Computed values

SnSi2 [I-4m2] by GFN1-xTB (tight binding) -> volume 25.1 Å³/atom
AgCu2Sb [R-3m], at 4.5 GPa by DFT-r2SCAN -> volume 15.9 Å³/atom
VZr [Pm-3m], +1.2% uniaxial strain along [001] by PBE+rVV10L -> volume 18.9 Å³/atom
Sn3S4Se2, freestanding sheet, +0.75% uniaxial strain in its plane, at right angles to a shortest lattice vector by DFT-PBEsol -> lattice constant a 3.692 Å, lattice constant b 19.30 Å, mean distance to the nearest neighbour 2.598 Å, height between the outermost atoms 3.259 Å, shortest distance from Sn to its first shell of neighbours 2.567 Å, longest distance from Sn to its first shell of neighbours 2.702 Å